HSE06 predicts that O interstitial near the interface between Al2O3 and As-terminated In0.5Ga0.5As(001) (3.1 Å into the In0.5Ga0.5As from interface 1, the upper As-terminated (001) face of In0.5Ga0.5As against Al2O3, bonded to 1 As + 1 Ga at charge 0, bonded to 1 Al + 1 Ga at charge -2, Fermi level at the VBM of In0.5Ga0.5As, against O2 molecules) (remark: one site in one model; not checked against measurements) has an E_f (q = 0) of -1.36 eV.
r2SCAN gives Cl diffusion along the coincidence interface of Rh(111) with Si-terminated 3C-SiC(111) (matched at 4:3 surface cells, rotated by 30°, SiC strained by 0.7% and 0.7%) (remark: this method missed its lab check; an idealized interface) a segregation energy referenced to the solute's lowest-energy site in bulk Rh (negative values favor segregation) of -1.19 eV.
PBE0-D3(BJ)/SMD//B3LYP-D4 gives cleavage of B-O in BF2-OSi(OH)3 (cluster model for borosilicate glass) by OH⁻/N(CH3)4⁺ in aqueous media (extra explicit H2O: 3, etchant: 1 mol/L, preassociated, mechanism: associative) (remark: this method missed its lab check; the change with temperature is unreliable) a common logarithm of the transition-state theory (TST) rate per bond per second with 1 molar pre-associated etchant at 80 °C of -0.9.
LAK on r2SCAN geometries predicts that an O atom (bonded to 2 In and 2 Ga; 3.80 Å from the defect) at interstitial H (charge -1; as H on metal; nearest metals Zn at 1.7 Å, In at 1.8 Å, Zn at 2.8 Å, Ga at 3.1 Å and In at 3.2 Å) in a-InGaZnO (In:Ga:Zn = 3:1:1) (remark: such values missed their lab check; a learned potential made the glass; usually not the lowest form at this charge) has a NQCC C_Q for ¹⁷O of 4.25 MHz.
PBEsol on rescaled r2SCAN geometries predicts that a free-standing 1.1 nm thick (0001) film of NbSi2 in P6222 (5 atomic layers, 300 K, current along [11-20]) (remark: not checked against measurements) has a ballistic conductance per unit width for a Fermi level shift of -0.2 eV of 7.43 G₀/nm, a ballistic conductance per unit width for a Fermi level shift of -0.1 eV of 7.71 G₀/nm, a ballistic conductance per unit width for a Fermi level shift of +0.1 eV of 6.91 G₀/nm and a ballistic conductance per unit width for a Fermi level shift of +0.2 eV of 6.87 G₀/nm.
r2SCAN predicts that an O atom (bonded to 2 In and 2 Zn; 3.81 Å from the defect) at interstitial H (charge +1; as a hydroxyl; nearest metals Ga at 2.3 Å, Ga at 2.6 Å, In at 2.8 Å, Zn at 2.9 Å and In at 3.0 Å) in amorphous InGaZnO4 (cooled at 3 K/ps) (remark: such values missed their lab check; a learned potential made the glass; includes a lasting rearrangement of the glass) has a NQCC C_Q for ¹⁷O of -2.36 MHz and an electric-field-gradient (EFG) asymmetry η of 0.72.
RPBE//r2SCAN+rVV10 gives the etch step (*N)2(*NH)SiF + HF(g) + NH3(g) → (*N)(*NH)SiF2 + *NH + NH3(g) (HF breaking the Si-N back bond (to *N), with NH3 as the proton's relay) on Si3N4(0001) (β phase) covered by NH2 at 6.0 per nm² and NH at 6.0 per nm² (1.50 nm² surface cell) (remark: r2SCAN+rVV10 missed its lab check on barriers; a higher saddle may lie on the way; the saddle covers only a later part of the step; the saddle covers only part of the step) an E_a,rev (from the adsorbed products) of 0.07 eV.
r2SCAN with semicore states gives an O atom (bonded to 2 Ga and 1 Zn at 1.86 to 1.92 Å) in amorphous oxide of Ga and Zn in the atomic ratio 1:5 (quenched structure 7, no defects) (remark: such values missed their lab check; a learned potential made the glass) a NQCC C_Q for ¹⁷O of 6.17 MHz.
harmonic transition-state theory on r2SCAN+rVV10//rev-vdW-DF2 predicts that the decomposition of SiHN(CH3)2* into SiN(CH3)2* and H* over Ni/Si-terminated NiSi(010) (lattice constants ordered b < a < c) (remark: the same calculation in rev-vdW-DF2 missed its lab check on barriers) has a log10(k_1/s⁻¹), forward step, T = 200 °C of 5.6, a log10(k_1/s⁻¹), forward step, T = 300 °C of 7.3, a log10(k_1/s⁻¹), forward step, T = 400 °C of 8.5 and a log10(k_rev/s⁻¹) at 300 °C, per site at unit coverages of 6.4.
r2SCAN predicts that a Ga atom (bonded to 4 O; 2.98 Å from the defect) at an O vacancy with two H 4.0 and 5.8 Å away (charge +2; as one H on metal and a hydroxyl; the missing O was bonded to 3 Ga; the metals nearest to the vacant site are Ga at 2.1 Å, Ga at 2.2 Å, Ga at 2.6 Å, Ga at 2.8 Å and Ga at 3.0 Å) in amorphous oxide of In and Ga in the atomic ratio 1:5 (remark: such values missed their lab check; a learned potential made the glass; includes a lasting rearrangement of the glass; the sign means little, as η is near 1) has a ⁷¹Ga quadrupolar coupling constant C_Q of -18.9 MHz and an electric-field-gradient (EFG) asymmetry η of 0.94.
r2SCAN+rVV10 predicts that a single Co adatom on Ta(110) with Mn in a quarter of its top layer (remark: not checked against measurements; the adatom is partly embedded, or the surface buckles under it; functionals disagree on its spin; the clean slab's structure differs between functionals; the added element's arrangement is assumed) has a minimum activation energy for surface diffusion by hopping of 0.841 eV and an exchange-mechanism migration barrier of the adatom at the surface of 0.977 eV.
r2SCAN+rVV10//rev-vdW-DF2 gives the fragmentation of adsorbed Al(CH2CHCH2)Cl into AlCl and CH2CHCH2 adspecies on Al-terminated Ni2Al3(10-11) (remark: this method puts whole depositions too far uphill) a reaction energy E_rxn, non-interacting separate adsorbates of -0.26 eV.
r2SCAN predicts that an H atom (neighbours In at 1.80 Å (which has 4 O), Zn at 2.13 Å (4 O); nearest O at 2.49 and 2.62 Å) at an O vacancy with one H 2.4 Å away (charge 0; as H on metal; the missing O was bonded to 2 In, 1 Ga and 1 Zn; the metals nearest to the vacant site are In at 2.0 Å, In at 2.1 Å, Ga at 2.2 Å, Zn at 2.5 Å and Zn at 3.6 Å) in a-InGaZnO (In:Ga:Zn = 1:3:2) (remark: not checked against measurements; a learned potential made the glass; this form is never the stable one in HSE06) has a ¹H Fermi contact hyperfine coupling of 31.4 MHz, a ¹H hyperfine coupling tensor principal component (smallest in magnitude) of 28.5 MHz, a ¹H hyperfine coupling tensor principal component (intermediate in magnitude) of 29.2 MHz and a principal ¹H hyperfine coupling constant of greatest magnitude of 36.6 MHz.
ωB97M-V with measured sublimation enthalpies gives the reaction Mo(C6H6)2(g) + 10 O3(g) → Mo(s) + 12 CO2(g) + 6 H2O(g) (remark: this method missed its lab check) an enthalpy of reaction at 298 K of -85.27 eV.
PBE0-D3(BJ)//ωB97X-D3(BJ) gives the prereaction complex for gas-phase formation of AlCl3 and HF from AlCl2F and HCl by protonolysis (total electron spin 0) (remark: not checked against measurements) a H_rel (298 K, separated reactants as zero) of -42.2 kJ/mol.
rev-vdW-DF2 gives monolayer AlSe (GaSe type) on monolayer HfSe2, parallel-stacked, AbC AbbA (bottom-up stacking notation, uppercase anions, strained into a commensurate 1×1 cell) (remark: not checked against measurements) an E_VBM − E_vac (top side) of -5.615 eV and a conduction band minimum relative to the top vacuum level of -5.085 eV.